First-principles data

PBEsol on HSE06 geometries gives the point defect Be<sub>In</sub> in c-In<sub>2</sub>O<sub>3</sub> (charge +1, spin 1, on the In site with 6 O at a mean 2.19 Å, about C1 symmetry, nucleus: In with 6 O at 2.14 to 2.32 Å, 2.14 Å from the atom with the most spin) (remark: a lower, rearranged state exists; the sign means little, as η is near 1) a quadrupolar coupling constant C<sub>Q</sub> of ¹¹⁵In of 69.6 MHz.
r2SCAN on HSE06 geometries gives Re on Ga's site in InGaZnO4 (P2/m) (Ga and Zn ordered in rows, charge +2, spin 1, about Cs symmetry, nucleus: In with 6 O at 2.15 to 2.31 Å, 3.69 Å from the atom with the most spin) a quadrupolar coupling constant C<sub>Q</sub> of ¹¹⁵In of 208 MHz and a net unpaired spin inside the atomic Voronoi polyhedron of 0.006 electrons.
r2SCAN on HSE06 geometries predicts that the In<sub>Hf</sub>-F<sub>O</sub> complex in m-HfO<sub>2</sub> (charge +1, spin 1/2, on the O site with 3 Hf at a mean 2.08 Å, about C1 symmetry, nucleus: In with 6 O at 2.09 to 2.31 Å and 1 F at 2.38 Å, part of the defect, 2.2 Å from the atom with the most spin) has a quadrupolar coupling constant C<sub>Q</sub> of ¹¹⁵In of 112 MHz and a net unpaired spin inside the atomic Voronoi polyhedron of -0.004 electrons.